DFT results

| crystal | system | method | remark | result |
|---|---|---|---|---|
| baddeleyite-type HfO2 | Ni(Hf), charge -2, spin 1, about C1 symmetry, nucleus: O with 2 Hf at 2.00 to 2.06 Å and 1 Ni at 2.09 Å, 2.09 Å from the atom with the most spin | DD-PBE0 on HSE06 geometries | - | isotropic ¹⁷O HFCC -20.7 MHz; electron–nuclear dipolar coupling constant T for ¹⁷O (A∥ = A_iso + 2T) -3.82 MHz; oxygen-17 quadrupole coupling constant (QCC) -1.74 MHz; spin density integrated over the atom's Voronoi cell 0.036 electrons |
| ligand exchange [Pb(H2O)6]²⁺ + C2H3O2⁻ ⇄ [Pb(C2H3O2)(H2O)3]⁺ + 3 H2O in aqueous medium | ligand, in any protonation state: acetate | ωB97M-V/C-PCM//B3LYP-D4 with no outer waters | the same calculation in ωB97M-V/SMD missed its lab check | log10 of the stability constant at 25 °C 14.5 |
| a free-standing (111) film of 5 cation layers cut from monoclinic (P21/c) ZrO2 | with 4 HF taken up on each face per 49 Å² cell | PBEsol on r2SCAN+rVV10 geometries | not checked against measurements | surface energy γ (mean of both faces, relative to the crystal and free HF at 0 K) -0.8 J/m²; energy measured from the monoclinic (P21/c) bulk and a reservoir of free HF at 0 K -255.9 meV per cation; [E(slab + n HF) − E(bare slab) − n E(HF)]/n -1.629 eV |
| non-crystalline In2O3 | sample 3, generated by quenching, no defect introduced | r2SCAN ΔSCF | such values missed their lab check; a learned potential made the glass | change in mean BE(O 1s) − mean BE(In 3d) vs. crystalline In2O3 -0.07 eV |
| gas-phase dissociation SiMe(OH)⁺ → SiMe + OH⁺ | - | ωB97M-V//ωB97X-D3(BJ) | not checked against measurements | dissociation energy at 0 K 10.10 eV |
| Ge-Sn bond breaking by HF(aq) in GeSn modeled as a Ge(OH)3-SnH3 cluster | 3 added explicit waters, c(etchant) = 1 mol/L, associative path instead of the lowest path located | ωB97M-V/SMD//B3LYP-D4 | this method missed its lab check; the vibrations don't confirm a saddle | ΔG‡(25 °C, largest rise from reactants or any earlier minimum) 149.5 kJ mol⁻¹ |
| RhCl(ads) → Rh(ads) + Cl(ads) on O-covered Rh(211) (7.5 O atoms/nm²) | surface cell area 1.07 nm² | RPBE//rev-vdW-DF2 | the barrier may be far too high, as the path may not begin at the reactant's lowest pose; the surface itself rearranges; the layer rearranges into a higher form than its reference, and a lower one may exist | reverse reaction barrier with respect to separately adsorbed products 0.43 eV; ΔETS relative to the clean surface (gas-phase reference for both) 1.08 eV |
| one Co atom dissolved in the fluorosilicate dielectric (SiOF) with 7% F | mean of per-cell minimum-energy sites | HSE06 on r2SCAN geometries | not checked against measurements; the glass is a bond-switching model | (+1/+2) CTL above the VBM 2.83 eV; (0/+1) CTL above the VBM 5.35 eV; (-1/0) CTL above the VBM 5.71 eV |
| non-crystalline In-Ga oxide of metal composition In:Ga = 1:1 | nearest metal to an H on metal at an O vacancy holding one H (charge -1; with two electrons trapped on metals) | LAK ΔSCF on r2SCAN geometries | not checked against measurements; a learned potential made the glass; some sites may ionize in a larger cell; most sites are probably less stable than at charge +1 | 1-standard-deviation spread of the Ga 2p XPS chemical shift over the 7 sites at which that atom is gallium 0.18 eV |
| gas-phase reaction SbCl2Br → SbCl2 + Br | - | a collision-limit estimate on r2SCAN-D4//PBE0-D3(BJ) | not checked against measurements | log10(k∞,max/s⁻¹) at 200 °C -14.2; log10(k∞,max/s⁻¹) at 300 °C -8.8; log10(k∞,max/s⁻¹) at 400 °C -5.1 |
| O diffusion along the coincidence interface of Mo(110) with Ta-terminated WC-type TaN(0001) | coincidence-site match of 15:14 surface cells, θ = 0.4°, TaN strain 1.4%, -0.7% | RPBE | the same calculation in r2SCAN missed its lab check; an idealized interface | oxygen interstitial migration energy in the [-111] direction 1.92 eV; oxygen interstitial migration energy in the [1-12] direction 1.54 eV |
| Cl atom transfer from adsorbed CH3Cl to the Si-terminated NbSi2(10-12) surface, leaving CH3* | - | rev-vdW-DF2 | this method missed its lab check | barrier height from the adsorbed reactant to the transition state 0.67 eV; TS energy vs. gas-phase reactant 0.25 eV |